First-principles data

formula, system, functional, remark, "log10 of the rate per vacant site in s⁻¹ for barrier crossing from the gas phase, 1 Torr and 25 °C", "log10 of the rate per vacant site in s⁻¹ for barrier crossing from the gas phase, 1 Torr and 250 °C", "log10 of the rate per vacant site in s⁻¹ for barrier crossing from the gas phase, 1 Torr and 600 °C", log10(k/s⁻¹) from the adsorbed state at 25 °C, log10(k/s⁻¹) from the adsorbed state at 250 °C
"Si(100)-(2×1) slab fully H-capped at the dimers, one H per dimer atom", "etch step (*Si)2(*SiH)SiH + H2O(g) → (*Si)2(*SiH)Si(OH) + H2(g) (H2O replacing H), 1.18 nm² cell", transition-state theory on rev-vdW-DF2//r²SCAN+rVV10, r2SCAN+rVV10 missed its lab check on barriers, -18.6, -9.4, -4.4, -12.3, -2.1